First-principles data

bare W(211), recoil ejection of W from the surface, kick along the outward normal to the W atom, which has 8 W-W bonds to the surface and is outermost, 0.98 nm² cell at 0 K, one trajectory after a recoil of 10.59 eV
functional: r2SCAN molecular dynamics
displacement of W along the outward surface normal after 16.35 fs: 0.53 Å
displacement of W along the outward surface normal after 35.12 fs: 1.06 Å
displacement of W along the outward surface normal after 53.43 fs: 1.51 Å
displacement of W along the outward surface normal after 79.5 fs: 2.04 Å
displacement of W along the outward surface normal after 111.63 fs: 2.57 Å
displacement of W along the outward surface normal after 147.63 fs: 3.04 Å